r2SCAN+rVV10 shifted to the HSE06 gap run on Ba2AlSiP in #11 finished: static index of refraction (electronic only) = 3.55, high-frequency relative permittivity = 12.6, refractive index n (λ = 589 nm) = 3.50, long-wavelength refractive-index anisotropy = 0.781, birefringence at a wavelength of 589 nm = 0.815, direct-transition absorption onset at α = 1 × 10⁴ cm⁻¹ = 0.90 eV